| compound | space group | functional | remark | formation energy per atom [eV per atom] | experimental value |
|---|---|---|---|---|---|
| tetragonal SnTe | I4/mmm | PBEsol+SOC | doubtful: it includes the strain energy of another functional's geometry | -0.20 | SnTe (Fm-3m): formation enthalpy -60.7 kJ/mol (298 K) |
| trigonal Al2BN2Sb | P3m1 | r²SCAN+rVV10 | - | -0.60 | - |